formula & space group & case & method & remark & result \\
\hline
Cs2HfClBr5 & I4mm, tetragonal & - & PET-MAD-S 1.6 (machine-learned potential) & - & elastic modulus C44 7.96 GPa; Poisson's ratio ν_H in the Hill approximation 0.274; longitudinal acoustic velocity (polycrystalline average) 2.081 km/s; transverse acoustic velocity v_T in polycrystalline form 1.162 km/s; Debye temperature from elastic wave velocities 117.2 K \\
Cd2SiGeO6 & R-3, rhombohedral & 0% unlike-species pairs, R-3 ordering & MACE-MPA-0+D3(BJ) (machine-learned potential) & - & formation energy -1.92 eV per atom \\
CdHgSeTe & Pmm2, orthorhombic & - & WC & - & volume per atom 31.7 Å³/atom \\
ScV2 & P6/mmm, hexagonal & biaxial ε_∥ = +1%, (0001) plane & WC & - & near-Fermi-level density of states (DOS, window half-width ≈ 0.2 eV) 1.049 states/eV per atom; mean Fermi speed 2.666 10⁵ m/s \\
Pb3HgS4 & P4/mmm, tetragonal & - & HSE06 & - & near-Fermi-level density of states (DOS, window half-width ≈ 0.2 eV) 0.029 states/eV per atom \\
NaAgBaFeV2O8 & P3m1, trigonal & biaxial ε_∥ = +2%, (0001) plane & PBEsol & - & volume per atom 12.9 Å³/atom \\
Ti4RuFe3 & I4/mmm, tetragonal & 42% unlike-species pairs, I4/mmm ordering & MS-PBEl & - & near-Fermi-level density of states (DOS, window half-width ≈ 0.4 eV) 0.261 states/eV per atom \\
CuPtNiGa & P4/nmm, tetragonal & - & MACE-MPA-0 (machine-learned potential) & - & bulk elastic modulus 171 GPa \\
Co3PtNi4 & Cm, monoclinic & - & PBEsol & - & formation energy 0.01 eV per atom \\
SrMg2Ta2O8 & R3m, rhombohedral & - & PBEsol & - & calculated smallest valence-to-conduction band gap at the same k-point 3.423 eV \\
PtAg15 & P-6m2 & - & PET-OMAD-S (machine-learned potential) & - & bulk elastic modulus 122 GPa \\
AcFeO6Cl & P312, trigonal & - & r2SCAN & doubtful: the average over energy may be far from the value at the Fermi level itself, and can even change the other way & near-Fermi-level density of states (DOS, window half-width ≈ 0.2 eV) 0.251 states/eV per atom \\